Calculated properties

ωB97M-V/SMD//B3LYP-D4 gives Si(OH)3–CH3 + HF2⁻(aq) (Si–C cleavage, low-k SiCOH cluster model) (3 added explicit waters, c(etchant) = 1 mol/L, along the associative path) (remark: this method missed its lab check; B3LYP-D4 and ωB97M-V disagree, so the saddle may be misplaced) a Gibbs free energy of activation ΔG‡ at 25 °C for the greatest climb from the reactants or any previously reached minimum of 148.9 kJ/mol, a log₁₀(k_TST/s⁻¹) per bond (25 °C, [etchant] = 1 M) of -13.3 and a decimal logarithm of the second-order Eyring rate coefficient per bond in dm³ mol⁻¹ s⁻¹ at 25 °C and infinite dilution of -13.3.
PBE0-D3(BJ)/SMD//B3LYP-D4 gives the aqueous oxidation of the Si-Si bond of Si(OH)3-SiH2BH3⁻ (a cluster model of boron-doped silicon) by peracetic acid (oxidation by a one-step mechanism, 1 mol dm⁻³ etchant, 3 explicit water molecules added) (remark: this method missed its lab check) a Gibbs free energy of activation ΔG‡ at 25 °C for the greatest climb from the reactants or any previously reached minimum of 79.8 kJ/mol and a log₁₀(k_TST/s⁻¹) per bond (25 °C, [etchant] = 1 M) of -1.2.
r2SCAN-D4/SMD//B3LYP-D4 predicts that the aqueous cleavage of the Si-H bond of SiH-H on an edge of a ten-atom cage cut from silicon and capped with H, as on a (100) face (a cluster model of silicon) by HF (3 added explicit waters, c(etchant) = 1 mol/L, along the associative path) (remark: this method missed its lab check) has a Gibbs free energy of activation ΔG‡ at 25 °C for the greatest climb from the reactants or any previously reached minimum of 75.2 kJ/mol and a log₁₀(k_TST/s⁻¹) per bond (25 °C, [etchant] = 1 M) of -0.4.
PBE0-D3(BJ)/SMD//B3LYP-D4 predicts that NH4⁺-assisted Zr–O cleavage by aqueous HF2⁻ in the Zr(OH)3-OZr(OH)3 model of ZrO2 (route starting with metal binding of the new group, in 1 M pre-associated etchant with 3 extra explicit solvent waters) (remark: this method missed its lab check; rough, as its top isn't a saddle; the metal has fewer neighbors than in many solids, so may react far more easily than its film; the metal may hold too few waters; ωB97M-V's barriers on metals are below measured ones; forms with a further bridge, which can be much lower, were left out) has a Gibbs free energy of activation ΔG‡ at 25 °C for the greatest climb from the reactants or any previously reached minimum of 42.0 kJ/mol and a log₁₀(k_TST/s⁻¹) per bond (25 °C, [preassociated etchant] = 1 M) of 5.4.
DLPNO-CCSD(T)/CBS//B3LYP-D4 plus ωB97M-V/SMD solvation gives the cleavage of the Si–Ge bond by aqueous F⁻ in the SiH(OH)2-GeH3 cluster model of SiGe (3 added explicit waters, c(etchant) = 1 mol/L, along the associative path) (remark: this method missed its lab check; ωB97M-V's barriers for Ge and SiGe are far above those from measured etch rates) a Gibbs free energy of activation ΔG‡ at 25 °C for the greatest climb from the reactants or any previously reached minimum of 47.4 kJ/mol and a log₁₀(k_TST/s⁻¹) per bond (25 °C, [etchant] = 1 M) of 4.5.
r2SCAN-D4/SMD//B3LYP-D4 gives the aqueous cleavage of the Si-H bond of Si-H at a corner of a ten-atom cage cut from silicon and capped with H, as on a (111) face (a cluster model of silicon) by OH⁻ (3 added explicit waters, c(etchant) = 1 mol/L, along the associative path) (remark: this method missed its lab check) a Gibbs free energy of activation ΔG‡ at 25 °C for the greatest climb from the reactants or any previously reached minimum of 80.8 kJ/mol and a log₁₀(k_TST/s⁻¹) per bond (25 °C, [etchant] = 1 M) of -1.4.
r2SCAN-D4/SMD//B3LYP-D4 predicts that the aqueous cleavage of the Si-C bond of Si(OH)3-CH2SiH3 (a cluster model of SiC or SiCO) by HF2⁻ (no further explicit waters, etchant at 1 mol/L, associative path) (remark: this method missed its lab check; B3LYP-D4 and ωB97M-V disagree, so the saddle may be misplaced; with so few waters the separated reactants lie too high, so the etchant seems too reactive) has a Gibbs free energy of activation ΔG‡ at 25 °C for the greatest climb from the reactants or any previously reached minimum of 117.3 kJ/mol and a log₁₀(k_TST/s⁻¹) per bond (25 °C, [etchant] = 1 M) of -7.8.
LC-ωPBE-D3(BJ)/SMD//B3LYP-D4 predicts that aqueous-phase Si–Si bond scission by water (aided by H3PO4) in the Si(SiH3)F2-SiH3 cluster model of Si (3 added explicit waters, c(etchant) = 1 mol/L, along the associative path) (remark: this method missed its lab check) has a Gibbs free energy of activation ΔG‡ at 25 °C for the greatest climb from the reactants or any previously reached minimum of 98.8 kJ/mol and a log₁₀(k_TST/s⁻¹) per bond (25 °C, [etchant] = 1 M) of -4.5.
ωB97M-V/SMD//B3LYP-D4 predicts that the aqueous-phase reaction of two molecules of HF with the Si model cluster Si(SiH3)2(OH)-SiH3 that breaks the Si–Si bond (associative route in 1 M pre-associated etchant with 3 extra explicit solvent waters, an alternative to the lowest-lying route located) (remark: this method missed its lab check) has a Gibbs free energy of activation ΔG‡ at 25 °C for the greatest climb from the reactants or any previously reached minimum of 109.2 kJ/mol.
ωB97M-V/C-PCM//B3LYP-D4 predicts that the aqueous cleavage of the Si-Si bond of Si(BH3⁻)(SiH3)(OH)-SiH3 (a cluster model of silicon with boron) by HF (3 further explicit waters, etchant at 1 mol/L, an alternative to the lowest path found, associative path) (remark: this method missed its lab check) has a Gibbs free energy of activation ΔG‡ at 25 °C for the greatest climb from the reactants or any previously reached minimum of 112.3 kJ/mol.
ωB97M-V/C-PCM//B3LYP-D4 predicts that the aqueous cleavage of the Al-O bond of Al(OH)2(H2O)-OSi(OH)3 (a cluster model of a silicate of Al) by two HF (3 further explicit waters, etchant at 1 mol/L, its parts already together, a path on which the metal first binds the new group) (remark: this method missed its lab check; the metal has fewer neighbors than in many solids, so may react far more easily than its film; the metal may hold too few waters; ωB97M-V's barriers on metals are below measured ones; forms with a further bridge, which can be much lower, were left out) has a Gibbs free energy of activation ΔG‡ at 25 °C for the greatest climb from the reactants or any previously reached minimum of 45.7 kJ/mol and a log₁₀(k_TST/s⁻¹) per bond (25 °C, [preassociated etchant] = 1 M) of 4.8.
ωB97M-V/C-PCM//B3LYP-D4 predicts that Si-H bond oxidation by aqueous HO2⁻ (SiGe cluster model Si(GeH3)2(OH)-H) (stepwise oxidative pathway, 1 M etchant, 3 added explicit waters) (remark: this method missed its lab check; probably too high, as this functional overestimates saddles with a long O-O bond) has a Gibbs free energy of activation ΔG‡ at 25 °C for the greatest climb from the reactants or any previously reached minimum of 70.0 kJ/mol and a log₁₀(k_TST/s⁻¹) per bond (25 °C, [etchant] = 1 M) of 0.5.
ωB97M-V/SMD//B3LYP-D4 gives the aqueous cleavage of the Sb-O bond of Sb(OH)2-OSb(OH)2 (a cluster model of the native oxide of a III-V compound of Sb) by HF (explicit solvation by 3 further H2O, 1 mol/L etchant, second pathway other than the lowest identified, proceeding associatively) (remark: this method missed its lab check; rough, as a constrained structure stands in for a saddle) a Gibbs free energy of activation ΔG‡ at 25 °C for the greatest climb from the reactants or any previously reached minimum of 52.1 kJ/mol.
PBE0-D3(BJ)/SMD//B3LYP-D4 gives Ge(OH)3–OGeH3 + H2O (aqueous Ge–O cleavage, GeO2 cluster model) (3 additional explicit water molecules, pure water, associative pathway, not the lowest one found) (remark: this method missed its lab check) a Gibbs free energy of activation ΔG‡ at 25 °C for the greatest climb from the reactants or any previously reached minimum of 61.9 kJ/mol.
ωB97M-V/SMD//B3LYP-D4 predicts that the Si-Si cleavage reaction between F⁻(aq) and the SiH(SiH3)2-SiH3 cluster model of silicon (with 3 extra explicit water molecules and 1 M etchant, via a direct route with no adduct, other than the lowest route identified) (remark: this method missed its lab check) has a Gibbs free energy of activation ΔG‡ at 25 °C for the greatest climb from the reactants or any previously reached minimum of 117.1 kJ/mol.
r2SCAN-D4/SMD//B3LYP-D4 predicts that OH⁻-induced splitting of GeH(GeH3)2-SiH3 (SiGe model cluster) at its Ge–Si bond under aqueous conditions (3 additional explicit water molecules, 1 M etchant, direct pathway without adduct formation) (remark: this method missed its lab check; ωB97M-V's barriers for Ge and SiGe are far above those from measured etch rates) has a Gibbs free energy of activation ΔG‡ at 25 °C for the greatest climb from the reactants or any previously reached minimum of 126.0 kJ/mol and a log₁₀(k_TST/s⁻¹) per bond (25 °C, [etchant] = 1 M) of -9.3.
ωB97M-V/C-PCM//B3LYP-D4 gives the aqueous cleavage of the Si-O bond of SiF3-OSi(CH3)3 (a cluster model of a silylated oxide or low-k film) by water (helped by H3PO4) (3 added explicit waters, c(etchant) = 1 mol/L, along the associative path) (remark: this method missed its lab check) a Gibbs free energy of activation ΔG‡ at 25 °C for the greatest climb from the reactants or any previously reached minimum of 72.9 kJ/mol and a log₁₀(k_TST/s⁻¹) per bond (25 °C, [etchant] = 1 M) of 0.0.
PBE0-D3(BJ)/SMD//B3LYP-D4 predicts that the aqueous cleavage of the Si-Si bond of Si(OH)3-SiH3 (a cluster model of silicon) by water (helped by ethylenediamine) (3 further explicit waters, etchant at 1 mol/L, an alternative to the lowest path found, associative path) (remark: this method missed its lab check) has a Gibbs free energy of activation ΔG‡ at 25 °C for the greatest climb from the reactants or any previously reached minimum of 57.6 kJ/mol.
LC-ωPBE-D3(BJ)/SMD//B3LYP-D4 gives the aqueous cleavage of the Si-O bond of Si(OH)3-OB(OH)3⁻ (a cluster model of borosilicate glass) by water (helped by H3PO4) (3 added explicit waters, c(etchant) = 1 mol/L, along the associative path) (remark: this method missed its lab check) a Gibbs free energy of activation ΔG‡ at 25 °C for the greatest climb from the reactants or any previously reached minimum of 72.1 kJ/mol and a log₁₀(k_TST/s⁻¹) per bond (25 °C, [etchant] = 1 M) of 0.2.
ωB97M-V/SMD//B3LYP-D4 gives the aqueous cleavage of the Si-O bond of Si(OH)3-OSiH3 (a cluster model of SiO2) by HF (4 further explicit waters, etchant at 1 mol/L, associative path) (remark: this method missed its lab check) a Gibbs free energy of activation ΔG‡ at 25 °C for the greatest climb from the reactants or any previously reached minimum of 58.1 kJ/mol, a log₁₀(k_TST/s⁻¹) per bond (25 °C, [etchant] = 1 M) of 2.6 and a decimal logarithm of the second-order Eyring rate coefficient per bond in dm³ mol⁻¹ s⁻¹ at 25 °C and infinite dilution of 2.6.
LC-ωPBE-D3(BJ)/SMD//B3LYP-D4 predicts that the aqueous GeH2(SiH3)-SiH3 + H3PO4 reaction (Ge–Si cleavage, SiGe cluster model) (3 additional explicit water molecules, 1 M etchant, direct pathway without adduct formation) (remark: this method missed its lab check; ωB97M-V's barriers for Ge and SiGe are far above those from measured etch rates) has a Gibbs free energy of activation ΔG‡ at 25 °C for the greatest climb from the reactants or any previously reached minimum of 191.2 kJ/mol and a log₁₀(k_TST/s⁻¹) per bond (25 °C, [etchant] = 1 M) of -20.7.
PBE0-D3(BJ)/SMD//B3LYP-D4 gives the aqueous Sn(OH)3-OSn(OH)3 + HF reaction (Sn–O cleavage, SnO2 cluster model) (2 additional explicit waters, etchant concentration 1 mol/L, via initial coordination of the entering group to the metal) (remark: this method missed its lab check; the metal has fewer neighbors than in many solids, so may react far more easily than its film; the metal may hold too few waters; ωB97M-V's barriers on metals are below measured ones; forms with a further bridge, which can be much lower, were left out) a Gibbs free energy of activation ΔG‡ at 25 °C for the greatest climb from the reactants or any previously reached minimum of 39.5 kJ/mol and a log₁₀(k_TST/s⁻¹) per bond (25 °C, [etchant] = 1 M) of 5.9.
ωB97M-V/C-PCM//B3LYP-D4 gives the aqueous SiH(GeH3)F-GeH3 + HF reaction (Si–Ge cleavage, SiGe cluster model) (3 added explicit waters, c(etchant) = 1 mol/L, along the associative path) (remark: this method missed its lab check; ωB97M-V's barriers for Ge and SiGe are far above those from measured etch rates) a Gibbs free energy of activation ΔG‡ at 25 °C for the greatest climb from the reactants or any previously reached minimum of 100.6 kJ/mol and a log₁₀(k_TST/s⁻¹) per bond (25 °C, [etchant] = 1 M) of -4.8.
ωB97M-V/SMD//B3LYP-D4 predicts that Si–O bond scission in aqueous SiF3-OSi(OH)3, a molecular model of SiO2, by H2O with the aid of H2SO4 (associative route in 1 M pre-associated etchant with 3 extra explicit solvent waters, an alternative to the lowest-lying route located) (remark: this method missed its lab check; rough, as a constrained structure stands in for a saddle; the vibrations don't confirm a saddle) has a Gibbs free energy of activation ΔG‡ at 25 °C for the greatest climb from the reactants or any previously reached minimum of 58.8 kJ/mol.